Calculated properties

Within PET-MAD-S 1.6 (machine-learned potential), L10 NiCu (+1% uniaxial strain along [100]) is found to have a frequency of the lowest Γ-point optical mode (negative values denote imaginary frequencies) of 212.6 cm^-1. Within rev-vdW-DF2, BiLiCd in P4/nmm is found to have a frequency of the lowest Γ-point optical mode (negative values denote imaginary frequencies) of 39.38 cm^-1. GaYBi2 in P3m1 was studied in MACE-MPA-0 (machine-learned potential), where its frequency of the lowest Γ-point optical mode (negative values denote imaginary frequencies) equals 19.27 cm^-1. GaAlMg3O6 in R3m was studied in SevenNet-l3i5 (machine-learned potential), where its frequency of the lowest Γ-point optical mode (negative values denote imaginary frequencies) equals 77.93 cm^-1. Within EAM (force field), PbMg2 in Fm-3m (-1.5% uniaxial strain along [001]) is found to have a frequency of the lowest Γ-point optical mode (negative values denote imaginary frequencies) of 154.6 cm^-1. marcasite-type FeP2 in Pnnm was studied in PET-OMat-S (machine-learned potential), where its frequency of the lowest Γ-point optical mode (negative values denote imaginary frequencies) equals 204.1 cm^-1. Within DFT-PBEsol, ZnMg2O3 in I4/mmm is found to have a frequency of the lowest Γ-point optical mode (negative values denote imaginary frequencies) of 159.7 cm^-1, a mean clamped-ion dielectric constant of 3.840, a static refractive index n(0) averaged over directions of 1.960 and an optical birefringence (extraordinary minus ordinary) of -0.027. Within DFT-PBE, AgAu2N in P4/mmm (-1% biaxial strain in the (001) plane) is found to have a frequency of the lowest Γ-point optical mode (negative values denote imaginary frequencies) of -40.75 cm^-1. Within PET-MAD-S 1.6 (machine-learned potential), AgLiH2 in I41/amd (remark: doubtful: it relaxed to a cell whose proportions differ from the given one's by over 8%) is found to have a frequency of the lowest Γ-point optical mode (negative values denote imaginary frequencies) of 68.46 cm^-1. Within PET-OMAD-S (machine-learned potential), Zn2HgMgO4 in P3m1 (+6.75% shear strain between [0001] and [1-100]) is found to have a frequency of the lowest Γ-point optical mode (negative values denote imaginary frequencies) of 33.51 cm^-1. Within SevenNet-l3i5 (machine-learned potential), Y2BeAs2Te in P-6m2 is found to have a frequency of the lowest Γ-point optical mode (negative values denote imaginary frequencies) of 42.49 cm^-1. CuPd3 in Cmmm was studied in PET-OMat-S (machine-learned potential), where its frequency of the lowest Γ-point optical mode (negative values denote imaginary frequencies) equals 76.98 cm^-1. Within PET-MAD-S 1.6 (machine-learned potential), lonsdaleite Ge is found to have a frequency of the lowest Γ-point optical mode (negative values denote imaginary frequencies) of 61.02 cm^-1. Ga2TeSe in P63mc (-3% biaxial strain in the (0001) plane) was studied in PBE+D3(BJ), where its frequency of the lowest Γ-point optical mode (negative values denote imaginary frequencies) equals 15.93 cm^-1. Al3AsSb2 in P3m1 (+1.5% shear strain between [0001] and [1-100]) was studied in PET-MAD-S 1.6+D3(BJ) (machine-learned potential), where its frequency of the lowest Γ-point optical mode (negative values denote imaginary frequencies) equals 46.86 cm^-1. WSnSe4 in P-6m2 was studied in DFT (LDA), where its frequency of the lowest Γ-point optical mode (negative values denote imaginary frequencies) equals 25.61 cm^-1.